compound & case & method & remark & result \\
\hline
first transition state in the aqueous cleavage of the Si-H bond of Si(OSiH3)(SiH3)2-H (a cluster model of silicon's native oxide) by water (helped by NH3) & 3 further explicit waters, etchant at 1 mol/L, associative path; at this point: Si-O forms and H transfer & ωB97M-V/SMD//B3LYP-D4 & - & Wiberg bond index (WBI) for the Si-H bond to the departing group 0.92; IAO charge on the central Si atom 0.65 e; partial charge on the leaving hydrogen from intrinsic atomic orbital analysis -0.14 e; WBI of the forming Si–O bond 0.22 \\
zinc-blende ZnSe & Ge atom occupying a Zn lattice site, neutral & GGA-PBEsol & from a small supercell, whose images affect the defect strongly & Ge–Se distance to the 4 nearest Se neighbors 2.65 Å; longitudinal force constant Φ$_{L}$(Ge–Se) for the 4 Se atoms nearest to Ge 3.9 eV/Å² \\